| compound | symmetry | case | method | remark | electron affinity χ [eV] |
|---|---|---|---|---|---|
| RbNaSe | P4/nmm | (100) surface, 4.8 Å film | PBEsol+D3(BJ) | - | 1.25 |
| CdZn4S2Te3 | R3m | (11-20) surface, 8.3 Å film | hybrid DFT (HSE06) | - | 3.44 |
| yttrium(III) selenide (Y2Se3) | C2/c | (0 1 0)-oriented surface, 6.0 Å film | WC | - | 3.13 |
| ordered CdS0.8Se0.2 | R-3m | (11-20)-oriented surface, 7.7 Å film | hybrid DFT (HSE06) | - | 4.57 |
| Ga2SSe2 | Cm | (010) surface, 9.4 Å film | hybrid DFT (HSE06) | - | 3.52 |
| Pt3S2Te3Se | - | 2D sheet | DFT (PBEsol) | doubtful | 4.48 |
| YScCS | R3m | (11-20)-oriented surface, 8.9 Å film | EV93 | - | 2.71 |
| yttrium fluoroselenide (YSeF) | P63/mmc | (11-20)-oriented surface, 7.9 Å film | hybrid DFT (HSE06) | - | 3.07 |